- non-crystalline InGaZnO$_4$, O atom (of a hydroxyl; neighbours In at 2.13 Å (which has 5 O), In at 2.17 Å (6 O); H at 0.985 Å; 0.98 Å from the defect) at an O vacancy holding two H (charge 0; as one H on metal and a hydroxyl; the missing O was bonded to 3 In; nearest metals In at 2.0 Å, In at 2.1 Å, In at 2.3 Å, Zn at 3.0 Å and Zn at 3.2 Å): HSE06 on r2SCAN geometries (remark: such values missed their lab check; a learned potential made the glass; it may ionize in a larger cell; includes a lasting rearrangement of the glass; the sign means little, as η is near 1) quadrupole coupling C_Q of ¹⁷O -4.31 MHz, field-gradient asymmetry η 0.96